(101)-oriented α-cristobalite SiO2 with a single-silanol surface concentration of 4.9 × 10¹⁴ cm⁻², O atom (in a molecule with no bond to the surface; bonded to H and C; accepting 2 H bonds from O, donating an H bond to O) of intact adsorbed BuOH, coverage 0.61 per nm² | PBEsol ΔSCF on r²SCAN+rVV10 geometries (remark: not checked against measurements) | core-level O 1s binding-energy shift (relative to O bonded to H and C in gaseous BuOH): 0.11 eV
adsorbate-free Co (0001) facet, C atom (bonded to H, C and N, and to Co of the surface; one of 2 alike) of intact adsorbed pyrrole, coverage 1.19 per nm² | r²SCAN on r²SCAN+rVV10 geometries | ground-state partial charge on C from Bader analysis: 0.14 e | q_Bader(C) with the core hole (hole charge included): -0.84 e | Bader electrons gained by the adsorbate upon core-hole creation (overestimates the charge transfer): 0.84
Ca-doped polar orthorhombic HfO2 (Pca2₁) with Ca on 3.12% of cation sites and charge-compensating vacancies on 1.56% of O sites, clamped to the polar phase's (001) plane at -2% biaxial strain, in its own lowest orientation, one quasi-random Hf31CaO63 cell | r²SCAN+rVV10 | ECN of Ca: 5.9 | average bond length lav of Ca: 2.291 Å | ECN of Hf: 6.7 | average bond length lav of Hf: 2.126 Å | ECN of O: 3.4 | average bond length lav of O: 2.127 Å
a-Si4O5N2, reaction Si-O + NH3 → Si-NH2 + H-O of one molecule with one Si-O bond, at one 1.61 Å bond picked as typical, with the attacked Si bonded to 3 O and 1 N, and the leaving O to 2 Si at an angle of 131° to the bond | r²SCAN+rVV10 (remark: a learned potential made the glass; the attacked bond doesn't fully break) | theoretical transition-state band gap at Γ: 4.23 eV | theoretical zone-center band gap of the reacted supercell: 4.15 eV
amorphous In-Ga-Zn-O (In:Ga:Zn = 10:1:1), O atom (bonded to 3 In; 3.26 Å from the defect) at an O vacancy (charge 0; the missing O was bonded to 3 In; nearest metals In at 1.5 Å, In at 1.9 Å, In at 2.6 Å, In at 3.0 Å and In at 3.5 Å) | LAK on r²SCAN geometries (remark: such values missed their lab check; a learned potential made the glass) | ¹⁷O quadrupole coupling C_Q (eQV_zz/h): 4.94 MHz
elementary step CH3CCH3* → CH3CCH2* + H* at the Co/Si-terminated (100) surface of CoSi | r²SCAN+rVV10//rev-vdW-DF2 (remark: not checked against measurements; the slab's lower magnetic state isn't used) | reaction energy at infinite separation of the adsorbed species: -0.08 eV
ionizing collision of an electron with a free Si(O)HBr molecule producing SiOBr + H⁺ + 2e | ωB97M-V//ωB97X-D3(BJ) (remark: not checked against measurements) | thermochemical threshold at 0 K: 16.92 eV
amorphous Ga-Zn-O with Ga:Zn = 1:1, O atom (of a hydroxyl; neighbours Zn at 1.95 Å (which has 4 O), Zn at 1.95 Å (4 O), Zn at 2.35 Å (4 O); H at 0.970 Å; 0.97 Å from the defect) at interstitial H (charge +1; as a hydroxyl; nearest metals Zn at 2.3 Å, Zn at 2.4 Å, Zn at 2.5 Å, Zn at 2.8 Å and Zn at 3.2 Å) | HSE06 on r²SCAN geometries (remark: such values missed their lab check; a learned potential made the glass) | ¹⁷O quadrupole coupling C_Q (eQV_zz/h): -6.50 MHz | quadrupole asymmetry parameter η: 0.62
wurtzite GaN in P63mc, interstitial N, charge -1, Cs symmetry, local vibrational mode: the 5th highest of 5, in a phonon gap | r2SCAN meta-GGA | fraction of the mode's kinetic energy localized on the defect's N atom: 0.47 | squared amplitude of the normalized mass-weighted eigenvector on a Ga atom close to the defect: 0.17 | kinetic energy fraction of the mode localized on the larger contributor of the 2 Ga neighbors at 1.84 Å from the defect N: 0.06 | lower of the kinetic energy distribution (KED) fractions for the 2 gallium atoms 1.84 Å from the defect's nitrogen: 0.06 | modal KE fraction (N neighbor, 1.45 Å from defect N): 0.03 | polar angle θ of the displacement relative to c (defect N): 19 degrees
aqueous oxidation of the Si-Si bond of Si(SiH3)(PH2)(OH)-SiH3 (a cluster model of silicon with phosphorus) by peracetic acid, 3 further explicit waters, etchant at 1 mol/L, multistep oxidation | ωB97M-V/SMD//B3LYP-D4 (remark: this method missed its lab check; the change with temperature is unreliable) | overall free-energy barrier ΔG‡ (80 °C, largest climb from the reactants or any earlier minimum): 100.0 kJ/mol | log10 of the Eyring rate constant per bond (s⁻¹) at 80 °C and 1 M etchant: -1.9
vacuum-separated Hf0.5Zr0.5O2 (100) slab containing 5 cation planes and constructed from the nonpolar orthorhombic structure (space group Pbcn), indexed on a 4.9 × 5.7 × 5.2 Å cell, Hf and Zr in alternate planes, bare | r²SCAN+rVV10 (remark: not checked against measurements) | average metal–oxygen bond distance for surface O bonded to 2 cations: 1.97 Å | mean net Bader charge of surface O coordinated to 2 metal atoms: -1.23 e | average metal–oxygen bond distance for surface O bonded to 3 cations: 2.08 Å | mean net Bader charge of surface O coordinated to 3 metal atoms: -1.32 e
BaSi (barium monosilicide) in Cmcm, #63, axes c < a < b | PBEsol + Boltzmann transport with electron-phonon scattering (remark: the same calculation in r2SCAN missed its lab check on Hall coefficients for a constant mean free path; so anisotropic that a polycrystal's value can lie far from the mean; the functionals disagree on the Hall coefficient's sign) | normal Hall coefficient at 295 K (low field along a, negative for n-type conduction): -24.2 ×10⁻¹⁰ m³/C | low-field ordinary Hall constant at 295 K for a field applied along the b direction (positive if hole-like): 32.2 ×10⁻¹⁰ m³/C | weak-field ordinary Hall constant at 295 K for a c-axis field (positive if hole-like): -27.8 ×10⁻¹⁰ m³/C | orientationally averaged weak-field ordinary Hall coefficient at 295 K: -6.61 ×10⁻¹⁰ m³/C | phonon-limited Hall mobility at 295 K from direction-averaged transport coefficients: 11 cm²/Vs
sublimation 1/2 Cu2(C9H19N2O)2(s) → CuC9H19N2O(g) (C9H19N2O has SMILES CCOC(=NC(C)C)[N-]C(C)C), molecular crystal, space group P21/c, 2 formula units per primitive cell | rev-vdW-DF2 (remark: this method missed its lab check on differences between like compounds) | zero-point energy change on sublimation: -7.5 kJ/mol
the aqueous cleavage of the Si-O bond of SiF3-OSO2OH (a cluster model of SiO2 in sulfuric acid) by HF2⁻, 3 further explicit waters, etchant at 1 mol/L, associative path | LC-ωPBE-D3(BJ)/SMD//B3LYP-D4 (remark: this method missed its lab check; the change with temperature is unreliable) | log10 of the Eyring rate constant per bond (s⁻¹) at 80 °C and 1 M etchant: 9.6
B-doped rutile TiO2 with 2 B replacing Ti and 1 O vacancy per 8 formula units, lowest arrangement found, stress-free, space group P1, the ideal rutile cell's axes a ≤ b, single domain at 0 K and fixed strain | DFT (PBEsol) (remark: the same calculation in r2SCAN+rVV10 missed its lab check; the rutile cell is probably only metastable; the cell is polar, so this may be a frozen ferroelectric's response; undoped rutile TiO2 comes out much too soft) | c-axis large-signal dielectric constant κ for a ±1 MV/cm field swing: 41.9 | P_ind (1 MV/cm, c axis, stiffer polarity): 3.58 μC cm⁻² | energy-storage density W at E = 1 MV/cm (E ∥ c, stiffer polarity): 1.76 J/cm³ | induced dipole moment per unit volume at 1 MV/cm along +c or −c, whichever is dielectrically softer: 3.67 μC cm⁻² | energy stored per unit volume at 1 MV/cm with the field along c in the more easily polarised sense: 1.83 J/cm³
Hf in place of one Ru atom 4.6 Å below the Ru(10-10) surface | r²SCAN+rVV10 on rescaled rev-vdW-DF2 geometries (remark: the same calculation in rev-vdW-DF2 missed its lab check on pure metals) | E_sub (Hf replacing Ru, solid Hf and Ru as references): -0.78 eV
a 4-atom Re cluster on bare α-Al2O3(0001), lowest form found, unreacted with the surface | r²SCAN+rVV10 (remark: this method missed its lab check; the flat form isn't level) | Eb/n relative to isolated adatoms (positive = attractive): 2.85 eV | ΔE for detaching one adatom to infinite separation on the surface: 4.11 eV | formation energy per atom with respect to bulk metal: 3.41 eV | cohesive energy per atom of the adsorbed cluster, including its bonding to the surface, vs. free atoms (positive = bound): 4.55 eV | fragmentation energy, N → 2 + 2 atoms, both fragments adsorbed: 3.65 eV
amorphous InGaZnO4, O atom (of a hydroxyl; neighbours Zn at 2.00 Å (which has 4 O), In at 2.17 Å (5 O); H at 0.970 Å; 0.97 Å from the defect) at interstitial H (charge +1; as a hydroxyl; nearest metals Zn at 2.4 Å, Ga at 2.5 Å, In at 2.8 Å, In at 2.9 Å and Zn at 2.9 Å) | HSE06 ΔSCF on r²SCAN geometries (remark: a learned potential made the glass; includes a lasting rearrangement of the glass; without the cell's charged background, about 0.2 eV higher per unit of positive charge) | ΔEB(O 1s) with respect to the pristine-film O average: 1.32 eV
amorphous In-Ga-O with In:Ga = 1:2, Ga atom (neighbours O at 1.89, 1.91 and 2.02 Å; H at 1.79 Å; nearest metal In at 2.79 Å; 1.54 Å from the defect) at an O vacancy holding one H (charge -1; as H on metal; the missing O was bonded to 2 In and 1 Ga; nearest metals Ga at 1.5 Å, In at 2.0 Å, In at 2.4 Å, Ga at 3.0 Å and Ga at 3.4 Å) | r2SCAN meta-GGA (remark: not checked against measurements; a learned potential made the glass; metals trap two of the electrons, and in HSE06 such forms are almost never as stable as charge +1; without the cell's charged background, about 0.2 eV higher per unit of positive charge; with the core hole its sign may differ) | initial-state ΔBE(Ga 1s) vs. the Ga mean in the defect-free film: 0.13 eV | Ga 1s binding energy shift without final-state effects, relative to the same atom in the absence of the defect: 0.20 eV
HF adsorbed at the fluorinated (-111) face of monoclinic ZrO2, 18.0 F per square nanometre, coverage 0.75 per nm², intact | ωB97M-V//r²SCAN+rVV10 (remark: not checked against measurements; the surface is metastable, as it has a lower form) | energy of adsorption, negative when adsorption is favorable: -0.72 eV
C in Fd-3m, Li on C's site, in its lowest form at each charge | DD-r²SCAN | defect relaxation volume in charge state -1 at EF = E_VBM: 5.6 Å^3 | relaxation volume for q = -1, EF at the CBM: 4.7 Å^3 | lowest (most negative or least positive) strain derivative of the formation energy among defect orientations, (001) biaxial tension, charge state -1, Fermi level at the valence band maximum: -340 meV/% | largest (most positive) strain derivative of the formation energy among defect orientations, (001) biaxial tension, charge state -1, Fermi level at the valence band maximum: -269 meV/% | strain sensitivity of the defect formation energy under [110] uniaxial tensile stress, signed minimum over orientations (q = -1, Fermi level at VBM): -219 meV/% | upper limit over orientations of the formation energy vs. tensile strain slope, uniaxial stress along [110], charge -1, Fermi energy at the valence band edge: -117 meV/%
a 3-layer stack of MoSi2N4 in AbBcBbA BcCaCcB AbBcBbA stacking, sites lettered from the bottom, anions in capitals | optB86b-vdW (remark: not checked against measurements) | theoretical band gap: 1.59 eV
amorphous In-Ga-Zn-O (In:Ga:Zn = 1:2:1), O atom (bonded to 2 Ga and 1 Zn at 1.80 to 1.95 Å), defect-free, quenched sample 3 | r²SCAN with semicore states (remark: such values missed their lab check; a learned potential made the glass) | ¹⁷O quadrupole coupling C_Q (eQV_zz/h): 5.20 MHz
otherwise hydrogen-saturated 2×1 silicon (001) surface, band of the antisymmetric deformation of GeH3 bonded to Si (4 modes per cell) at the reacting site after the step Ge2H6(g) → GeH3* + GeH3* (at the two atoms of one dimer (bare Si and bare Si)), 2.4 nm² cell | r²SCAN+rVV10 (remark: the product may have lower forms) | intensity-weighted mean harmonic frequency: 878 cm-1 | harmonic frequency with H replaced by D: 624 cm-1